Computed values

Calculations on RuC2 (Immm) with RPA@r²SCAN yield an enthalpy of formation of 0.92 eV atom⁻¹. Calculations on TaAu (P4/nmm) (+2.4% uniaxial deformation along [100], cell otherwise fixed) with hybrid DFT (HSE06) yield a frequency of the lowest Γ-point optical mode (negative values denote imaginary frequencies) of 38.03 cm-1. With DFT-PBEsol, we obtain for CaZnGe (P4/nmm) (at the lattice parameters of CaZnSn) a resistivity ρ at 300 K of 72.1 μΩ·cm. Calculations on KGeO6I (P312) (ε_[1-100] = -1.2%, uniaxial) with DFT (r2SCAN) yield an elastic strain energy of 1.048 meV atom⁻¹ and a uniaxial stress σ (positive in tension) of -1.893 GPa. With DFT (LDA), we obtain for TiCoSi (P-62m) (ε_[11-20] = +2.4%, uniaxial) an atomic volume of 12.4 Å³ per atom. With r²SCAN+SOC, we obtain for ZrRhPtPd (Pmmm) an atomic volume of 15.8 Å³ per atom. Calculations on Nb6PtAl (Pm-3) with hybrid DFT (HSE06) yield a calculated E_g of 0.00 eV. With DFT (r2SCAN), we obtain for CaBiO3 (R3) an ε_s of 18.1.